## CoGeTe (P2_1/c)
Boltzmann transport in two models of scattering (r2SCAN's bands fitted to HSE06's, with spin-orbit coupling) results
two-signed Seebeck coefficient S (T = 600 K): 15 μV/K